Computed values

When the band of the C-C stretch of CH3 bonded to C (one mode per cell) at the reacting site after the step O-SiMe3* + AlMe2(OiPr) → O-AlMe(OiPr)* + SiMe4 (earlier: SiMe3(NMe2) binds at O-H and loses NMe2 as HNMe2) on SiO2(101) (α-cristobalite, 4.9 single silanols/nm²) (1.6 nm² cell) is calculated with DFT (PBEsol) (remark: such values missed their lab check in r2SCAN+rVV10; the product may have lower forms), the ω_harm is 850 cm⁻¹. When the complex formed by beryllium replacing gallium and fluorine replacing nitrogen in hexagonal gallium nitride (charge +1, Cs symmetry, local vibrational mode: the highest of 5) is calculated with DFT (r2SCAN), the harmonic vibrational wavenumber is 795 cm⁻¹. We ran r²SCAN+rVV10 on the band of the Si-C stretch of CH3 bonded to Si (one mode per cell) at the reacting site after the step SiH3CH3(g) → SiH2CH3* + H* (at the two atoms of one dimer (bare Si and bare Si)) on clean Si(001)-2×1 (2.4 nm² cell) (remark: the product may have lower forms) and found that its ω_harm is 709 cm⁻¹ and its harmonic wavenumber after deuteration (H → D) is 630 cm⁻¹. When the band of the Ga-O stretch of OH bonded to Ga (the higher in wavenumber of 2 such; one mode per cell) at the reacting site before the step O-H* + AlMe3 → O-AlMe2* + CH4 on amorphous InGaZnO4 with 6.9 OH per nm² (1.2 nm² cell) is calculated with rev-vdW-DF2 (remark: such values missed their lab check in r2SCAN+rVV10; one small patch, and a learned potential made the glass), the ω_harm is 641 cm⁻¹. We ran DFT (PBEsol) on the band of the rock of SH2 bonded to Zn (mixed with the wag of SH2 bonded to Zn; the lower in wavenumber of 2 such; one mode per cell) at the reacting site after the step S-H* + HfCl4 → S-HfCl3* + HCl on ZnS(110) (B3 structure) with a partially dissociated H2S layer (1:1 with surface Zn, one-third present as SH + H) (1.2 nm² cell) (remark: the product may have lower forms) and found that its ω_harm is 631 cm⁻¹. We ran DFT (PBEsol) on the band of the skeletal bend at C bonded to Ni and O (mixed with the skeletal bend at Ni bonded to three C and three Ru; 2 modes per cell) at the reacting site after the step Ni(CO)4 → Ni(CO)3* + CO* on bare Ru(0001) (1.0 nm² cell) (remark: such values missed their lab check in r2SCAN+rVV10; the product may have lower forms) and found that its intensity-weighted mean harmonic frequency is 379 cm⁻¹. We ran rev-vdW-DF2 on the band of the symmetric Al-C stretch of CH2 bonded to Al and C (mixed with the Hf-O stretch of OH bonded to Al and Hf; one mode per cell) at the reacting site after the step O-H* + AlEt3 → O-AlEt2* + C2H6 on hydroxylated monoclinic HfO2(-111), with 2.3 terminal OH and 2.3 bridging OH per nm² (1.3 nm² cell) (remark: such values missed their lab check in r2SCAN+rVV10; the product may have lower forms) and found that its ω_harm is 525 cm⁻¹. We ran HSE06 at r²SCAN's lattice on Cl on O's site next to N on O's site in Cu2O (space group Pn-3m) (charge 0, Cs symmetry, local vibrational mode: the highest of 2 found about its light atoms) (remark: its lab check passed, but had no case like this; the structure may be metastable in r2SCAN) and found that its harmonic vibrational wavenumber is 732 cm⁻¹. When the band of the symmetric C-H stretch of CH3 bonded to Si (3 modes per cell) at the reacting site after the step SiMe3(NMe2) → SiMe3* + NMe2* on bare hexagonal-structure La2O3(0001) slab (1.2 nm² cell) is calculated with r²SCAN+rVV10 (remark: such values missed their lab check in r2SCAN+rVV10; the product may have lower forms), the intensity-weighted mean harmonic frequency is 2981 cm⁻¹, the Morse estimate of the anharmonic vibrational wave number is 2852 cm⁻¹ and the harmonic wavenumber after deuteration (H → D) is 2144 cm⁻¹. We ran DFT (PBEsol) on the band of the C-C stretch of CH bonded to two C and Ru (the lower in wavenumber of 2 such; one mode per cell) at the reacting site after the step RuCp2 → Ru(C5H5)* + C5H5* on O/Ir(111) at θ = 1/4 ML, fcc hollow sites, (2×2) (1.0 nm² cell) (remark: such values missed their lab check in r2SCAN+rVV10; the product may have lower forms) and found that its ω_harm is 1113 cm⁻¹. We ran DFT (PBEsol) on the band of the Hf-P stretch of P bonded to Hf and three In (mixed with the symmetric Hf-Cl stretch of Cl bonded to Hf and In; motion of the slab's own bonds; one mode per cell) at the reacting site after the step HfCl4 → HfCl3* + Cl* on bare InP(110) (1.5 nm² cell) (remark: the product may have lower forms) and found that its ω_harm is 357 cm⁻¹. We ran rev-vdW-DF2 on the band of the bend of CH bonded to two C and W (the lower in wavenumber of 2 such; 2 modes per cell) at the reacting site after the step RuCp2 → Ru(C5H5)* + C5H5* on adsorbate-free W(110) (1.1 nm² cell) (remark: such values missed their lab check in r2SCAN+rVV10; the product may have lower forms) and found that its intensity-weighted mean harmonic frequency is 690 cm⁻¹. When the complex formed by carbon replacing arsenic and interstitial hydrogen in zinc-blende aluminum arsenide (charge -2, C2v symmetry, local vibrational mode: the 8th highest of 14, mostly of atoms other than the defect's H and C, in a phonon gap) is calculated with DFT (r2SCAN) (remark: its lab check passed, but had no case like this), the harmonic vibrational wavenumber is 308 cm⁻¹. We ran rev-vdW-DF2 on the band of the Mo-O stretch of O bonded to C and three Mo (mixed with the skeletal bend at Mo bonded to 10 Mo and O; the lower in wavenumber of 2 such; one mode per cell) at the reacting site before the step OMe* + H* → MeOH (earlier: MeOH dissociates at a bond to H) on adsorbate-free Mo(110) (1.1 nm² cell) (remark: such values missed their lab check in r2SCAN+rVV10) and found that its ω_harm is 318 cm⁻¹. We ran RPBE at r²SCAN's lattice on the complex formed by yttrium replacing aluminum and a nitrogen self-interstitial in wurtzite aluminum nitride (charge 0, Cs symmetry, local vibrational mode: the only one, mainly a stretch of N-N) and found that its harmonic vibrational wavenumber is 1305 cm⁻¹. When the band of the rock of CH3 bonded to Si (mixed with the antisymmetric Si-C stretch of CH3 bonded to Si; motion of the slab's own bonds; the 3rd highest in wavenumber of 3 such; 2 modes per cell) at the reacting site after the step N-H* + SiMe3(NMe2) → N-SiMe3* + HNMe2 on β-phase Si3N4 (10-10) surface with areal densities of 4.5 NH2/nm² and 4.5 NH/nm² (1.3 nm² cell) is calculated with r²SCAN+rVV10 (remark: such values missed their lab check in r2SCAN+rVV10; the product may have lower forms; less sure, as it couples to atoms that were held), the intensity-weighted mean harmonic frequency is 662 cm⁻¹. We ran DFT (PBEsol) on the band of the rock of BH2 bonded to two Ge (mixed with the twist of BH2 bonded to two Ge; one mode per cell) at the reacting site after the step B2H6(g) → BH3* + BH3(g) (at two bonded surface atoms (bare Ge and bare Ge)) on otherwise H-saturated Ge(110) surface (1.4 nm² cell) (remark: the product may have lower forms) and found that its ω_harm is 577 cm⁻¹. When the band of the bend of OH bonded to Mo and Si (the lower in wavenumber of 2 such; one mode per cell) at the reacting site after the step O-H* + MoO2Cl2 → O-MoO2Cl* + HCl on 4H-SiC(0001), with one OH on each top Si atom (1.0 nm² cell) is calculated with rev-vdW-DF2 (remark: an idealized termination; the product may have lower forms), the ω_harm is 1015 cm⁻¹. When the complex formed by zinc replacing gallium and interstitial hydrogen in zinc-blende gallium arsenide (charge 0, C3v symmetry, local vibrational mode: the highest of 2, mainly a stretch of As-H) is calculated with HSE06 at r²SCAN's lattice (remark: rough, as the stretch pulls hard on its neighbours), the harmonic wavenumber for a supercell of 64 lattice sites with single-k-point sampling is 2264 cm⁻¹.